Crystal & Symmetry & Case & Theory & Result \\
\hline
BaPdF5 & Immm & - & DFT-LDA & DOS within ~0.2 eV of EF 0.087 states/eV per atom \\
AuAl8 & I4/mmm & +1.5% biaxial strain in the (100) plane & AM05 & DOS within ~0.2 eV of EF 0.337 states/eV per atom; elastic strain energy 4.100 meV per atom; average in-plane stress (σxx + σyy)/2 (tensile > 0) 2.595 GPa \\
Gd2BiO2 & I4/mmm & (001)-plane biaxial strain: +2%, cell clamped out of plane & HSE12s & DOS within ~0.2 eV of EF 0.114 states/eV per atom; DOS spin polarization near EF -1.82 %; maximum spin magnetic moment on a single atom 6.962 μ_B; elastic strain energy 10.40 meV per atom; average in-plane stress (σxx + σyy)/2 (tensile > 0) 3.788 GPa \\
Co2NiGa & P4/mmm & - & MS-B86bl & DOS within ~0.2 eV of EF 0.614 states/eV per atom; average electron speed at the Fermi level 2.325 10⁵ m/s; DOS spin polarization near EF -62.32 %; maximum spin magnetic moment on a single atom 1.628 μ_B \\
Hf3PO & Cmcm & constrained to the Hf3PN lattice & DFT (PBEsol) & DOS within ~0.2 eV of EF 0.535 states/eV per atom; shear modulus (VRH average) 92.72 GPa; aggregate Young's modulus Y (VRH) 238.3 GPa; Hill-averaged Poisson ratio 0.285; longitudinal sound velocity vl (polycrystalline) 4.898 km/s; aggregate shear-wave velocity VS 2.685 km/s \\
Ti3Al & Pm-3n & on the lattice of V3Al & HISS & DOS within ~0.2 eV of EF 0.834 states/eV per atom \\
CoNiFe6 & Cmmm & sheared by +4.5% between the [010] and [100] axes & HSE06 hybrid DFT & DOS within ~0.2 eV of EF 0.410 states/eV per atom; DOS spin polarization near EF -48.29 %; maximum spin magnetic moment on a single atom 3.131 μ_B; elastic strain energy 3.342 meV per atom; τ_shear 1.220 GPa \\
PtTa2S4Se2 & C2/m & pressure: 1.5 GPa & r2SCAN+D3(BJ) & DOS within ~0.2 eV of EF 0.141 states/eV per atom \\
Hf3Ta2N5 & C2/m & ε_biax = +3.6% in the (001) plane & DFT (PBEsol) & DOS within ~0.2 eV of EF 0.321 states/eV per atom; elastic strain energy 47.07 meV per atom; average in-plane stress (σxx + σyy)/2 (tensile > 0) 18.39 GPa \\
Ce2Pt4ZnPb3 & P-4m2 & - & HSE06 hybrid DFT & DOS within ~0.2 eV of EF 0.420 states/eV per atom; DOS spin polarization near EF 2.62 %; maximum spin magnetic moment on a single atom 0.992 μ_B \\
Al4N2AsSb & P-4m2 & - & DFT (PBEsol) & DOS within ~0.2 eV of EF 0.283 states/eV per atom \\
V3Au & Pm-3m & - & DFT-LDA & DOS within ~0.2 eV of EF 1.602 states/eV per atom; average electron speed at the Fermi level 2.731 10⁵ m/s \\